Mg2GeO4 (Fd-3m), +1.2% uniaxial strain along [001] by PET-OMAD-S (machine-learned potential) → lattice thermal conductivity (κ$_{xx}$ + κ$_{yy}$ + κ$_{zz}$)/3 at 300 K 29.64 W m-1 K-1, phonon thermal conductivity perpendicular to the c-axis at 300 K 30.31 W m-1 K-1, lattice thermal conductivity in the c direction at 300 K 28.32 W m-1 K-1, isotropic average of the lattice thermal conductivity tensor at 300 K in the absence of isotopic disorder 30.92 W m-1 K-1